At the RPBE ΔSCF on r²SCAN+rVV10 geometries level, a surface Ni atom (bonded to 5 Si, and to Cl and Nb of the adsorbate; 0.3 Å above the adsorbate-free surface's top heavy atom) beside reacted NbCl5 (split into Cl3Nb (on Ni and Si), Cl (on Si) and Cl (on Ni and Si)) on bare NiSi(010), in the setting Pnma, whose b is the shortest axis (coverage 0.89 per nm²) (remark: its lab check passed, but had no case like this; the thin slab distorts; the surface is metastable, as it has a lower form; other products may be lower) shows a core-level Ni 2p3/2 binding-energy shift (relative to the substrate's own line) of -0.90 eV.